Computed values

We ran r²SCAN on Sc2Na13As3 (P-3m1) (spin-orbit: if heavy) and found that its r2SCAN electron-phonon resistivity at 300 K in the lowest-resistivity direction, including any SOC correction is 6.33 micro-ohm cm, its resistivity anisotropy ρ_max/ρ_min (r2SCAN, with any spin-orbit correction) is 15.52, its Ziman resistivity ρ_e-ph at T = 77 K (r²SCAN plus SOC correction, if any) is 1.81 micro-ohm cm, its (1/ρ)(dρ/dT) of the phonon-limited resistivity at 300 K in r2SCAN with any SOC correction is 0.348 % per K, its Drude relaxation time at 300 K is 30.9 fs and its r2SCAN plasma frequency is 4.15 eV. We ran r²SCAN on Ni2GaAl2 (P-3m1) and found that its r2SCAN electron-phonon resistivity at 300 K in the lowest-resistivity direction, including any SOC correction is 5.13 micro-ohm cm. When ScTi4N4 (I4/m) (spin-orbit: if heavy) is calculated with r²SCAN, the r2SCAN electron-phonon resistivity at 300 K in the lowest-resistivity direction, including any SOC correction is 16.50 micro-ohm cm, the resistivity anisotropy ρ_max/ρ_min (r2SCAN, with any spin-orbit correction) is 1.91, the resistivity due to phonon scattering at 77 K, calculated with Ziman's formula is 1.16 micro-ohm cm, the (1/ρ)(dρ/dT) of the phonon-limited resistivity at 300 K in r2SCAN with any SOC correction is 0.484 % per K, the electron transport relaxation time τ_tr at 300 K (Drude model, r2SCAN, incl. any SOC correction) is 14.4 fs and the plasma frequency (r2SCAN, with any SOC correction) is 3.75 eV. We ran r²SCAN on Co2YSi2 (I4/mmm) (spin-orbit: if heavy) and found that its r2SCAN electron-phonon resistivity at 300 K in the lowest-resistivity direction, including any SOC correction is 7.91 micro-ohm cm, its resistivity anisotropy ρ_max/ρ_min (r2SCAN, with any spin-orbit correction) is 2.09, its resistivity due to phonon scattering at 77 K, calculated with Ziman's formula is 1.20 micro-ohm cm, its (1/ρ)(dρ/dT) of the phonon-limited resistivity at 300 K in r2SCAN with any SOC correction is 0.404 % per K, its electron transport relaxation time τ_tr at 300 K (Drude model, r2SCAN, incl. any SOC correction) is 24.1 fs and its plasma frequency (r2SCAN, with any SOC correction) is 4.09 eV. When GaNbSi (I41/amd) (spin-orbit: if heavy) is calculated with r²SCAN, the r2SCAN electron-phonon resistivity at 300 K in the lowest-resistivity direction, including any SOC correction is 18.19 micro-ohm cm, the resistivity anisotropy ρ_max/ρ_min (r2SCAN, with any spin-orbit correction) is 3.43, the Ziman resistivity ρ_e-ph at T = 77 K (r²SCAN plus SOC correction, if any) is 2.30 micro-ohm cm, the (1/ρ)(dρ/dT) of the phonon-limited resistivity at 300 K in r2SCAN with any SOC correction is 0.402 % per K, the electron transport relaxation time τ_tr at 300 K (Drude model, r2SCAN, incl. any SOC correction) is 31.1 fs and the plasma frequency (r2SCAN, with any SOC correction) is 2.57 eV. When ZrScP2 (P63/mmc) (spin-orbit: if heavy) is calculated with r²SCAN, the r2SCAN electron-phonon resistivity at 300 K in the lowest-resistivity direction, including any SOC correction is 34.34 micro-ohm cm, the resistivity anisotropy ρ_max/ρ_min (r2SCAN, with any spin-orbit correction) is 1.25, the Ziman resistivity ρ_e-ph at T = 77 K (r²SCAN plus SOC correction, if any) is 4.72 micro-ohm cm, the (1/ρ)(dρ/dT) of the phonon-limited resistivity at 300 K in r2SCAN with any SOC correction is 0.387 % per K, the electron transport relaxation time τ_tr at 300 K (Drude model, r2SCAN, incl. any SOC correction) is 12.7 fs and the plasma frequency (r2SCAN, with any SOC correction) is 3.12 eV. When In3Mg2LiNa2 (P-4m2) (spin-orbit: if heavy) is calculated with r²SCAN, the r2SCAN electron-phonon resistivity at 300 K in the lowest-resistivity direction, including any SOC correction is 32.21 micro-ohm cm, the resistivity anisotropy ρ_max/ρ_min (r2SCAN, with any spin-orbit correction) is 1.52, the Ziman resistivity ρ_e-ph at T = 77 K (r²SCAN plus SOC correction, if any) is 7.47 micro-ohm cm, the (1/ρ)(dρ/dT) of the phonon-limited resistivity at 300 K in r2SCAN with any SOC correction is 0.347 % per K, the Drude relaxation time at 300 K is 15.0 fs and the r2SCAN plasma frequency is 2.99 eV. We ran r²SCAN on Pd5Cu2In2 (P4/mmm) (spin-orbit: if heavy) and found that its r2SCAN electron-phonon resistivity at 300 K in the lowest-resistivity direction, including any SOC correction is 4.62 micro-ohm cm, its resistivity anisotropy ρ_max/ρ_min (r2SCAN, with any spin-orbit correction) is 1.84, its Ziman resistivity ρ_e-ph at T = 77 K (r²SCAN plus SOC correction, if any) is 1.25 micro-ohm cm, its (1/ρ)(dρ/dT) of the phonon-limited resistivity at 300 K in r2SCAN with any SOC correction is 0.350 % per K, its Drude relaxation time at 300 K is 28.9 fs and its r2SCAN plasma frequency is 5.05 eV. We ran r²SCAN on Ga2Y4N (I4/mmm) and found that its r2SCAN electron-phonon resistivity at 300 K in the lowest-resistivity direction, including any SOC correction is 67.89 micro-ohm cm. We ran r²SCAN on Pd3Zn (P4/mmm) (spin-orbit: if heavy) and found that its r2SCAN electron-phonon resistivity at 300 K in the lowest-resistivity direction, including any SOC correction is 3.97 micro-ohm cm, its resistivity anisotropy ρ_max/ρ_min (r2SCAN, with any spin-orbit correction) is 1.43, its Ziman resistivity ρ_e-ph at T = 77 K (r²SCAN plus SOC correction, if any) is 0.79 micro-ohm cm, its (1/ρ)(dρ/dT) of the phonon-limited resistivity at 300 K in r2SCAN with any SOC correction is 0.353 % per K, its electron transport relaxation time τ_tr at 300 K (Drude model, r2SCAN, incl. any SOC correction) is 31.4 fs and its plasma frequency (r2SCAN, with any SOC correction) is 5.94 eV. When Mo2TiC3 (P63/mmc) (spin-orbit: if heavy) is calculated with r²SCAN, the r2SCAN electron-phonon resistivity at 300 K in the lowest-resistivity direction, including any SOC correction is 22.65 micro-ohm cm, the resistivity anisotropy ρ_max/ρ_min (r2SCAN, with any spin-orbit correction) is 1.37, the Ziman resistivity ρ_e-ph at T = 77 K (r²SCAN plus SOC correction, if any) is 1.22 micro-ohm cm, the phonon-limited temperature coefficient of resistivity α (300 K) is 0.509 % per K, the electron transport relaxation time τ_tr at 300 K (Drude model, r2SCAN, incl. any SOC correction) is 23.5 fs and the plasma frequency (r2SCAN, with any SOC correction) is 2.89 eV. When ScZrN2 (P4/mmm) (spin-orbit: if heavy) is calculated with r²SCAN, the r2SCAN electron-phonon resistivity at 300 K in the lowest-resistivity direction, including any SOC correction is 10.12 micro-ohm cm, the resistivity anisotropy ρ_max/ρ_min (r2SCAN, with any spin-orbit correction) is 1.09, the Ziman resistivity ρ_e-ph at T = 77 K (r²SCAN plus SOC correction, if any) is 0.56 micro-ohm cm, the phonon-limited temperature coefficient of resistivity α (300 K) is 0.482 % per K, the electron transport relaxation time τ_tr at 300 K (Drude model, r2SCAN, incl. any SOC correction) is 10.3 fs and the plasma frequency (r2SCAN, with any SOC correction) is 6.65 eV. When TiMgB4 (P6/mmm) (spin-orbit: if heavy) is calculated with r²SCAN, the r2SCAN electron-phonon resistivity at 300 K in the lowest-resistivity direction, including any SOC correction is 7.29 micro-ohm cm, the resistivity anisotropy ρ_max/ρ_min (r2SCAN, with any spin-orbit correction) is 5.00, the Ziman resistivity ρ_e-ph at T = 77 K (r²SCAN plus SOC correction, if any) is 0.15 micro-ohm cm, the phonon-limited temperature coefficient of resistivity α (300 K) is 0.635 % per K, the electron transport relaxation time τ_tr at 300 K (Drude model, r2SCAN, incl. any SOC correction) is 27.1 fs and the plasma frequency (r2SCAN, with any SOC correction) is 4.26 eV. When hexagonal niobium diboride (spin-orbit: if heavy) is calculated with r²SCAN, the r2SCAN electron-phonon resistivity at 300 K in the lowest-resistivity direction, including any SOC correction is 9.86 micro-ohm cm, the resistivity anisotropy ρ_max/ρ_min (r2SCAN, with any spin-orbit correction) is 1.01, the resistivity due to phonon scattering at 77 K, calculated with Ziman's formula is 0.95 micro-ohm cm, the (1/ρ)(dρ/dT) of the phonon-limited resistivity at 300 K in r2SCAN with any SOC correction is 0.437 % per K, the electron transport relaxation time τ_tr at 300 K (Drude model, r2SCAN, incl. any SOC correction) is 6.6 fs and the plasma frequency (r2SCAN, with any SOC correction) is 8.66 eV. When AlNiSi (F-43m) (spin-orbit: if heavy) is calculated with r²SCAN, the r2SCAN electron-phonon resistivity at 300 K in the lowest-resistivity direction, including any SOC correction is 6.75 micro-ohm cm, the resistivity anisotropy ρ_max/ρ_min (r2SCAN, with any spin-orbit correction) is 1.00, the Ziman resistivity ρ_e-ph at T = 77 K (r²SCAN plus SOC correction, if any) is 0.58 micro-ohm cm, the (1/ρ)(dρ/dT) of the phonon-limited resistivity at 300 K in r2SCAN with any SOC correction is 0.412 % per K, the electron transport relaxation time τ_tr at 300 K (Drude model, r2SCAN, incl. any SOC correction) is 13.4 fs and the plasma frequency (r2SCAN, with any SOC correction) is 7.36 eV. When AlZn2Cu7 (Amm2) is calculated with r²SCAN, the r2SCAN electron-phonon resistivity at 300 K in the lowest-resistivity direction, including any SOC correction is 3.15 micro-ohm cm. We ran r²SCAN on copper dialuminide (CuAl2) (Cmce) and found that its r2SCAN electron-phonon resistivity at 300 K in the lowest-resistivity direction, including any SOC correction is 8.77 micro-ohm cm. When Zr2MgN3 (Immm) (spin-orbit: if heavy) is calculated with r²SCAN, the r2SCAN electron-phonon resistivity at 300 K in the lowest-resistivity direction, including any SOC correction is 19.11 micro-ohm cm, the resistivity anisotropy ρ_max/ρ_min (r2SCAN, with any spin-orbit correction) is 1.53, the Ziman resistivity ρ_e-ph at T = 77 K (r²SCAN plus SOC correction, if any) is 1.45 micro-ohm cm, the phonon-limited temperature coefficient of resistivity α (300 K) is 0.460 % per K, the electron transport relaxation time τ_tr at 300 K (Drude model, r2SCAN, incl. any SOC correction) is 8.8 fs and the plasma frequency (r2SCAN, with any SOC correction) is 5.06 eV. We ran r²SCAN on Ti5PS4 (P-6m2) (spin-orbit: if heavy) and found that its r2SCAN electron-phonon resistivity at 300 K in the lowest-resistivity direction, including any SOC correction is 42.37 micro-ohm cm, its resistivity anisotropy ρ_max/ρ_min (r2SCAN, with any spin-orbit correction) is 10.94, its Ziman resistivity ρ_e-ph at T = 77 K (r²SCAN plus SOC correction, if any) is 4.92 micro-ohm cm, its (1/ρ)(dρ/dT) of the phonon-limited resistivity at 300 K in r2SCAN with any SOC correction is 0.410 % per K, its electron transport relaxation time τ_tr at 300 K (Drude model, r2SCAN, incl. any SOC correction) is 17.0 fs and its plasma frequency (r2SCAN, with any SOC correction) is 2.17 eV. We ran r²SCAN on Zr2ScB6 (P6/mmm) (spin-orbit: if heavy) and found that its r2SCAN electron-phonon resistivity at 300 K in the lowest-resistivity direction, including any SOC correction is 6.09 micro-ohm cm, its resistivity anisotropy ρ_max/ρ_min (r2SCAN, with any spin-orbit correction) is 1.25, its Ziman resistivity ρ_e-ph at T = 77 K (r²SCAN plus SOC correction, if any) is 0.26 micro-ohm cm, its (1/ρ)(dρ/dT) of the phonon-limited resistivity at 300 K in r2SCAN with any SOC correction is 0.532 % per K, its Drude relaxation time at 300 K is 27.9 fs and its r2SCAN plasma frequency is 5.18 eV. When ruthenium monoboride (RuB) (I41md) is calculated with r²SCAN, the r2SCAN electron-phonon resistivity at 300 K in the lowest-resistivity direction, including any SOC correction is 26.18 micro-ohm cm. When Rh2Si (Pnma) is calculated with r²SCAN, the r2SCAN electron-phonon resistivity at 300 K in the lowest-resistivity direction, including any SOC correction is 42.48 micro-ohm cm. When Sc3B3N (P-3m1) (spin-orbit: if heavy) is calculated with r²SCAN, the r2SCAN electron-phonon resistivity at 300 K in the lowest-resistivity direction, including any SOC correction is 18.02 micro-ohm cm, the resistivity anisotropy ρ_max/ρ_min (r2SCAN, with any spin-orbit correction) is 6.51, the Ziman resistivity ρ_e-ph at T = 77 K (r²SCAN plus SOC correction, if any) is 1.06 micro-ohm cm, the (1/ρ)(dρ/dT) of the phonon-limited resistivity at 300 K in r2SCAN with any SOC correction is 0.489 % per K, the electron transport relaxation time τ_tr at 300 K (Drude model, r2SCAN, incl. any SOC correction) is 20.0 fs and the plasma frequency (r2SCAN, with any SOC correction) is 3.12 eV. We ran r²SCAN on Sc4MgN4 (I4/mmm) (spin-orbit: if heavy) and found that its r2SCAN electron-phonon resistivity at 300 K in the lowest-resistivity direction, including any SOC correction is 37.85 micro-ohm cm, its resistivity anisotropy ρ_max/ρ_min (r2SCAN, with any spin-orbit correction) is 2.13, its resistivity due to phonon scattering at 77 K, calculated with Ziman's formula is 1.78 micro-ohm cm, its (1/ρ)(dρ/dT) of the phonon-limited resistivity at 300 K in r2SCAN with any SOC correction is 0.507 % per K, its electron transport relaxation time τ_tr at 300 K (Drude model, r2SCAN, incl. any SOC correction) is 38.2 fs and its plasma frequency (r2SCAN, with any SOC correction) is 1.67 eV.